According to HSE06, ScIn2AlN4 (Pmm2) has a wavenumber of the lowest-lying optical phonon at the Brillouin zone centre (negative if imaginary) of -169.0 1/cm.
At the PBEsol level, CrB-type YGe (+0.8% biaxial strain in the (001) plane) shows a wavenumber of the lowest-lying optical phonon at the Brillouin zone centre (negative if imaginary) of 105.7 1/cm.